First-principles data

With r²SCAN+rVV10, we obtain for Ca(BC4N4)2·3H2O (#2) a hole mass (at 3° from [01−1]) of 21 m_e.
With DFT (r2SCAN), we obtain for Co2Fe3Y (#191) a mean Bader basin volume (Y) of 14.7 Å³, a mean Bader basin volume (Fe) of 14.4 Å³ and a mean Bader basin volume (Co) of 14.6 Å³.